pyrite-type RuS₂ (space group Pa3̄), S-site As, in the growth that favours it most by r2SCAN with HSE06 band edges (remark: further charges may be stable) → formation energy with Fermi level at valence band top (charge 0) 1.99 eV, formation energy with Fermi level at valence band top (charge -1) 2.05 eV
Mg2HfO4 (space group C2/m), interstitial Mg, in the growth that favours it most by r2SCAN with HSE06 band edges → formation energy with Fermi level at valence band top (charge +2) -7.29 eV, formation energy with Fermi level at valence band top (charge +1) -2.70 eV, formation energy with Fermi level at valence band top (charge 0) 2.72 eV
Ba₂HfO₄ (space group I4/mmm), Ba-site Sm, in the growth that favours it most by r2SCAN with HSE06 band edges (remark: further charges may be stable) → formation energy with Fermi level at valence band top (charge +1) -2.85 eV, formation energy with Fermi level at valence band top (charge 0) 1.92 eV
arsenopyrite-type RuSbTe (space group P21/c), F on Te's site, in the growth that favours it most by r2SCAN with HSE06 band edges (remark: further charges may be stable) → formation energy with Fermi level at valence band top (charge +1) 2.06 eV, formation energy with Fermi level at valence band top (charge 0) 2.58 eV, formation energy with Fermi level at valence band top (charge -1) 3.05 eV
monoclinic Bi₂Te₂O₅(TeO₃)₂, H interstitial, in the growth that favours it most by r2SCAN with HSE06 band edges (remark: further charges may be stable) → formation energy with Fermi level at valence band top (charge +1) -1.49 eV, formation energy with Fermi level at valence band top (charge -1) 4.46 eV
AgMg₂GaTe₄ (space group I4̄2m), Te-site F, in the growth that favours it most by r2SCAN+rVV10 with HSE06 band edges (remark: further charges may be stable) → formation energy with Fermi level at valence band top (charge +1) 0.98 eV, formation energy with Fermi level at valence band top (charge 0) 2.17 eV, formation energy with Fermi level at valence band top (charge -1) 3.35 eV
B1 SrS, S vacancy, in the growth that favours it most by r2SCAN+rVV10 with HSE06 band edges (remark: further charges may be stable) → formation energy with Fermi level at valence band top (charge +2) -3.94 eV, formation energy with Fermi level at valence band top (charge +1) -2.44 eV, formation energy with Fermi level at valence band top (charge 0) 0.44 eV
Sr₃WN₄ (space group Pmn2₁), Sr vacancy, site 2a at 0 0.14 0, in the growth that favours it most by r2SCAN with HSE06 band edges → formation energy with Fermi level at valence band top (charge -1) 5.18 eV, formation energy with Fermi level at valence band top (charge -2) 6.30 eV
ZnAlPSe (space group R3m), Se vacancy, in the growth that favours it most by r2SCAN with HSE06 band edges (remark: further charges may be stable) → formation energy with Fermi level at valence band top (charge +2) -0.14 eV, formation energy with Fermi level at valence band top (charge +1) 1.26 eV, formation energy with Fermi level at valence band top (charge 0) 2.28 eV, formation energy with Fermi level at valence band top (charge -1) 4.62 eV, formation energy with Fermi level at valence band top (charge -2) 6.96 eV, formation energy with Fermi level at valence band top (charge -3) 10.45 eV
Hg₂P₂Se₆ (space group C2/c), Se-site Br, site 8f at 0.21 0.11 0.16, in the growth that favours it most by r2SCAN+rVV10 with HSE06 band edges → formation energy with Fermi level at valence band top (charge +1) 0.01 eV, formation energy with Fermi level at valence band top (charge 0) 1.38 eV, formation energy with Fermi level at valence band top (charge -1) 2.34 eV
BiInSe₃ (space group R3m), Se-site N, site 3a at 0 0 0.39, in the growth that favours it most by r2SCAN+rVV10 with HSE06 band edges → formation energy with Fermi level at valence band top (charge +1) 3.94 eV, formation energy with Fermi level at valence band top (charge 0) 3.33 eV, formation energy with Fermi level at valence band top (charge -1) 3.33 eV
2H-MoS₂ (space group P6₃/mmc), Mo-site As, in the growth that favours it most by r2SCAN+rVV10 with HSE06 band edges → formation energy with Fermi level at valence band top (charge 0) 3.18 eV, formation energy with Fermi level at valence band top (charge -1) 3.55 eV, formation energy with Fermi level at valence band top (charge -2) 4.92 eV
ordered Mg₀.₇₅Zn₀.₂₅O (space group Pmmm), O self-interstitial, in the growth that favours it most by r2SCAN with HSE06 band edges → formation energy with Fermi level at valence band top (charge +2) 4.33 eV, formation energy with Fermi level at valence band top (charge +1) 3.77 eV, formation energy with Fermi level at valence band top (charge 0) 3.57 eV, formation energy with Fermi level at valence band top (charge -1) 7.49 eV, formation energy with Fermi level at valence band top (charge -2) 11.44 eV
Sr3Al3Ge2SbO14 (space group P321), Sr vacancy, in the growth that favours it most by r2SCAN with HSE06 band edges (remark: further charges may be stable) → formation energy with Fermi level at valence band top (charge 0) 5.18 eV, formation energy with Fermi level at valence band top (charge -1) 5.79 eV, formation energy with Fermi level at valence band top (charge -2) 7.95 eV
orthorhombic Sb₂Se₃ (space group Pnma), Sb-site Te, site 4c at 0.03 0.25 0.17, in the growth that favours it most by r2SCAN+rVV10 with HSE06 band edges (remark: further charges may be stable) → formation energy with Fermi level at valence band top (charge +1) -0.33 eV, formation energy with Fermi level at valence band top (charge 0) 0.58 eV, formation energy with Fermi level at valence band top (charge -1) 1.29 eV
Rb₂Ag₄S₃ (space group C2/m), Ag self-interstitial, in the growth that favours it most by r2SCAN with HSE06 band edges (remark: further charges may be stable) → formation energy with Fermi level at valence band top (charge +1) 0.55 eV